Computed values

Formula  Symmetry  System  Theory  Remark  Result
cubic Lu₆AgC₂Bi  Fm3̄m  -  r2SCAN  -  net magnetic moment 0.0 μB/atom
orthorhombic Sm₂FeSbO₇  Imma  -  r²SCAN+U  4f moments left out  net magnetic moment 0.0 μB/atom
tetragonal LaNiSiH  I4₁md  element: H  PBE  -  mean binding energy of the H 0.19 eV per atom; swelling with the H, against the emptied crystal 1.5 %; energy above rivals with all the H removed -28 meV per atom; size of the swelling with its H 1.5 %; mean binding energy of H 0.19 eV
orthorhombic CaMn₂Cu₃P₃  Amm2  -  r2SCAN  -  formation energy -0.5 eV/atom
monoclinic Ag₃AsCl₆  C2/m  -  r2SCAN  -  net magnetic moment 0.0 μB/atom
orthorhombic TiCuAl  Amm2  -  r2SCAN  -  largest atomic moment 1.00 μB; magnetisation 0.34 T; size of the spin polarisation at Fermi level 17 %; lead of parallel spins over the best other order 25 meV per magnetic atom
VReBr6  P42/m  -  r²SCAN+U+rVV10  -  formation energy -0.7 eV/atom
tetragonal Sr₃PbTe₄  P4/mmm  -  HSE06  -  theoretical least direct gap 1.83 eV